MACE-MPA-0 (machine-learned potential) gives beta-Ge3N4 (P63/m) a cell volume per atom of 12.7 Å3/atom.